First-principles data

The reaction O-GaEt(OH)* + H2O → O-Ga(OH)2* + C2H6 (co-reactant's ligand exchange; following O-H* + GaEt3 → O-GaEt2* + C2H6 and then O-GaEt2* + H2O → O-GaEt(OH)* + C2H6; the grafted Ga is bonded to one O and one OH of the surface) on α-cristobalite SiO2(101) with 4.9 single silanols per nm² (1.63 nm² cell) was studied in transition-state theory on HSE06-D3(BJ)//r2SCAN+rVV10 with a ωB97M-V cluster correction (remark: r2SCAN+rVV10 missed its lab check on barriers; a higher saddle may lie on the way), where its log10(k/s⁻¹) from the adsorbed state at 400 °C equals -1.1.
The reaction PH2* + H* → PH* + H2(g) (elimination from an adsorbed fragment; the group's H leaves with the other site's H) at neighbouring atoms of two dimers in one row (Ge-PH2 and Ge-H) on otherwise hydrogen-terminated Ge(001) 2x1 surface (surface supercell of 2.56 nm²) was studied in transition-state theory on HSE06-D3(BJ)//r2SCAN+rVV10 (remark: not checked against measurements; a spin crossing wasn't calculated), where its log₁₀ of the first-order rate constant for barrier crossing at 300 °C, in s⁻¹ equals -3.5, its log₁₀ of the first-order rate constant for barrier crossing at 400 °C, in s⁻¹ equals -0.7 and its log₁₀ of the first-order rate constant for barrier crossing at 500 °C, in s⁻¹ equals 1.3.
Within transition-state theory on rev-vdW-DF2//r2SCAN+rVV10, the etch step (*Si)SiF3 + Br(g) → *Si• + SiBrF3(g) (Br• breaking the last Si-Si back bond; once the site has reacted with 2 F2) on (2×1)-reconstructed Si(100) carrying one F on every dimer atom (cell area 1.18 nm²) (remark: r2SCAN+rVV10 missed its lab check on barriers; a barrierless path may exist; semilocal DFT tends to lower or remove radicals' barriers) is found to have a log10(k/s⁻¹) from the adsorbed state at 25 °C of 9.0 and a log10(k/s⁻¹) from the adsorbed state at 250 °C of 10.4.
Within transition-state theory on HSE06-D3(BJ)//r2SCAN+rVV10, the reaction N-H* + B(OEt)3 → N-B(OEt)2* + EtOH (first ligand exchange) on β-phase Si3N4(0001) at coverages of 6.0 NH2 nm⁻² and 6.0 NH nm⁻² (simulation cell of area 1.50 nm²) (remark: r2SCAN+rVV10 missed its lab check on barriers) is found to have a log10(k/s⁻¹) from the adsorbed state at 100 °C of -3.8, a log10(k/s⁻¹) from the adsorbed state at 200 °C of -0.4, a log10(k/s⁻¹) from the adsorbed state at 300 °C of 1.8 and a log10(k/s⁻¹) from the adsorbed state at 400 °C of 3.4.
The reaction O-H* + O-AlMe(OiPr)* → (O)2Al(OiPr)* + CH4 (later ligand exchange; following O-H* + AlMe2(OiPr) → O-AlMe(OiPr)* + CH4; the grafted Al is bonded to two O and one OH of the surface) on hydroxylated monoclinic HfO2(001), with 7.6 bridging OH per nm² (1.06 nm² cell) was studied in transition-state theory on rev-vdW-DF2//r2SCAN+rVV10 (remark: r2SCAN+rVV10 missed its lab check on barriers), where its base-10 logarithm of the rate constant in s⁻¹ for crossing the activation barrier at 100 °C equals 1.6, its base-10 logarithm of the rate constant in s⁻¹ for crossing the activation barrier at 200 °C equals 4.0, its base-10 logarithm of the rate constant in s⁻¹ for crossing the activation barrier at 300 °C equals 5.6 and its base-10 logarithm of the rate constant in s⁻¹ for crossing the activation barrier at 400 °C equals 6.7.
Within transition-state theory on rev-vdW-DF2//r2SCAN+rVV10, the etch step (*Ge)2(*GeH)Si(OH) + HF(g) + H2O(g) → (*Ge)(*GeH)SiF(OH) + *GeH + H2O(g) (HF breaking the Si-Ge back bond, with H2O as the proton's relay) on Si0.5Ge0.5(100) with each Si–Ge dimer capped by OH at Si and H at Ge, alternating sides along the row (1.22 nm² slab cell, reaction at the Si with starting bonds of 1.66 Å to O and 2.39, 2.39 and 2.46 Å to Ge, of which the 2.39 Å one is cleaved) (remark: r2SCAN+rVV10 missed its lab check on barriers; a lower path may exist; one random arrangement of the alloy) is found to have a log10(k/s⁻¹) for barrier crossing from the adsorbed state at 25 °C of -11.0, a log10(k/s⁻¹) for barrier crossing from the adsorbed state at 250 °C of -1.0 and a log10(k/s⁻¹) for barrier crossing from the adsorbed state at 600 °C of 4.3.